Computed values

We ran PET-MAD-S 1.6+D3(BJ) (machine-learned potential) on NaGaSTe (#9) and found that its formation energy per atom is -0.96 eV/atom. When MnPd2Ga (Fm-3m) is measured, the formation enthalpy is -218 kJ/mol (L21). We ran OFR2 on MnPd2Ga (Fm-3m) and found that its formation energy per atom is -0.47 eV/atom.